Computed values

Crystal, Space group, Method, Result, lab value
rutile HfO2, P42/mnm, DFT-r2SCAN, formation energy relative to the convex hull 41 meV per atom; atomization energy per atom 7.78 eV per atom; mass density 9.27 g/cm^3; ΔEf with SOC -3.757 eV per atom, "HfO2 (monoclinic, P21/c): cohesive energy 7.81 eV per atom (atomization enthalpy at 298 K, thermochemical cycle); HfO2 (phase not stated): density 10.2 g/cm³, formation enthalpy -271.5 kcal/mol (298 K)"
trigonal NiVAsO6, "P-31c, trigonal", r2SCAN+U, maximum integrated spin magnetization within an atomic sphere 1.74 μ_B; mean spin splitting ⟨ΔEs⟩ of the filled bands (topmost 1 eV) 0.025 eV; avg. spin splitting (CBM to CBM + 1 eV) 0.011 eV; stabilization energy of the best altermagnetic state over the best competing magnetic state 0.1 meV per magnetic atom, -
cubic Mg3Ni6Si2, "Im-3m, cubic", DFT-r2SCAN, heat of formation -0.39 eV per atom, -
orthorhombic BaCaCuTe3, "Cmcm, orthorhombic", r2SCAN+rVV10, mean atomic volume 31.2 Å³/atom, -
ScCu8Au3, P3m1, DFT-r2SCAN, interband imaginary permittivity ε″ at 0.5 eV 136; interband imaginary permittivity ε″ at 0.75 eV 86; interband imaginary permittivity ε″ at 1 eV 51; interband imaginary permittivity ε″ at 1.25 eV 31; interband imaginary permittivity ε″ at 1.5 eV 21; interband imaginary permittivity ε″ at 2 eV 16, -
AuSn2, I4/mcm, DFT-r2SCAN, theoretical E_gap 0.00 eV, "AuSn2 (Pbca): band gap 0 eV (a metal, no gap)"
tetragonal Cs2RbAg2Br7, "I4/mmm, tetragonal", r2SCAN+rVV10, real part ε1 of the complex permittivity for 633 nm light 0.19; imaginary permittivity ε″ at 633 nm 1.1, -
Ti2VFe, P4/mmm, DFT-r2SCAN, stiffness matrix element C11 261 GPa; stiffness matrix element C12 63.4 GPa; stiffness matrix element C13 103 GPa; stiffness matrix element C33 260 GPa; stiffness matrix element C44 69.9 GPa; stiffness matrix element C66 65.6 GPa, -
trigonal CdCrPuO6, "P-31c, trigonal", r2SCAN shifted to the HSE06 gap, ordinary refractive index at 589 nm 2.38; nc(589 nm) 1.87, -
cubic ordered CsIn0.5Ga0.5Br3, "Fm-3m, cubic", r2SCAN+rVV10, electric field gradient (EFG) Vzz at cesium nuclei 0.00 ×10²¹ V/m²; electric field gradient (EFG) Vzz at indium nuclei 0.00 ×10²¹ V/m²; electric field gradient (EFG) Vzz at gallium nuclei 0.00 ×10²¹ V/m²; electric field gradient (EFG) Vzz at bromine nuclei 28.7 ×10²¹ V/m²; ηQ(Br) 0.00; Br quadrupolar coupling magnitude 214 MHz, -
Y4IrCu3, Pmm2, DFT-r2SCAN, energy width ΔE of the hyperbolic window 0.00 eV; average imaginary part of the interband relative permittivity (800–2500 nm) 40, -
tetragonal CeMn2Ge4O12, "P4/nbm, tetragonal", r2SCAN+U, electric field gradient (EFG) Vzz at manganese nuclei 7.49 ×10²¹ V/m²; ηQ(Mn) 0.12; Mn quadrupolar coupling magnitude 59.8 MHz; max. NQR freq. (Mn) 17.9 MHz; electric field gradient (EFG) Vzz at germanium nuclei -7.79 ×10²¹ V/m²; ηQ(Ge) 0.33, -